[HSE06 ΔSCF on r²SCAN+rVV10 geometries] hydroxylated monoclinic HfO2(-111), with 2.3 terminal OH and 2.3 bridging OH per nm², Al atom (in C2H6Al; bonded to 2 C, and to 2 O of the surface) of the adsorbed product of the step O-H* + AlMe3 → O-AlMe2* + CH4, coverage 0.76 per nm² (remark: its lab check passed, but had no case like this; its calibration, in a metal, may not carry over; the product may have lower forms): Al 2p3/2 binding energy (referenced to the vacuum level of the adsorbate-free surface, calibrated to one measured line) = 78.04 eV
[RPBE on r²SCAN geometries] substitutional V on the W site in amorphous W2C, mean value over the sites sampled (remark: not checked against measurements; a learned potential made the glass): E_sub with μ_V and μ_W set to the bulk elements = -1.02 eV
[PBE0-D3(BJ)//ωB97X-D3(BJ)] gas-phase ion-pair formation e⁻ + SiH2(NMe2) → SiH2⁻ + NMe2⁺ (rearranged) + e⁻ (remark: not checked against measurements): thermodynamic threshold (T = 0 K) = 7.72 eV
[DFT-r2SCAN] a-In-Zn-O (cation ratio In:Zn = 1:3), O atom (bonded to 1 In and 3 Zn at 1.92 to 2.20 Å), defect-free, melt-quenched sample 6 (remark: such values missed their lab check; a learned potential made the glass): ¹⁷O quadrupolar coupling constant C_Q = 2.87 MHz, quadrupole asymmetry parameter η = 0.09